Calculations on NiIrP6 (#59) with DFT (r2SCAN) (remark: the magnetic order is undecided) yield a largest atomic magnetic moment of 0.25 Bohr magnetons, a net magnetization of 0.00 T, an abs(P(EF)) of 0.00 % and an energetic preference for ferromagnetism over the lowest-lying alternative ordering of -1 meV per magnetic atom.